Simulation summary

| Compound | Symmetry | Case | Theory | Remark | Result |
|---|---|---|---|---|---|
| La₂Ta₂O₅Se₂ | I4/mmm, No. 139 | - | GGA-PBEsol | - | mean atomic volume 17.3 Å³ per atom |
| Hf5TaC4N2 | P-3m1 | neutral N vacancy, 36-atom cell, from the pure elements | r²SCAN+SOC | doubtful: it includes the strain energy of another functional's geometry | formation enthalpy 3.27 eV |